DFT results

ScCdInO4 in R3m, at 6 GPa | SCAN | computed smallest direct gap: 1.664 eV
NaInBr4 in R-3m | PET-MAD-S 1.6 (machine-learned potential) | formation energy: -1.18 eV/atom